Calculated properties

* BeHgS2 (010) surface (No. 31), 7.6 Å thick: HISS computed band gap 2.7 eV
* Li3Tl2Br5 (No. 12): r2SCAN+SOC computed band gap 3.2 eV
* B2 nickel monoaluminide: HSE computed band gap 0.0 eV [observed: band gap 0 eV (CsCl structure, metallic, no gap)]
* LaAuAl (Imm2), (100) surface, 4.6 Å film: HSE12s computed band gap 0.0 eV
* Y2Zn2Al, (100) film, about 10 Å thick (on the ordered crystal's own axes), with Gd for the outermost Y: HSE computed band gap 0.0 eV
* Mg2Cd3SSe4 (11-20) surface (No. 160), 6.3 Å thick: HISS computed band gap 3.2 eV
* YbPt2B (11-20) surface (No. 180), 8.9 Å thick: HISS computed band gap 0.0 eV
* Au2Ag6Sb (010) surface (No. 71), 4.3 Å thick: WC computed band gap 0.0 eV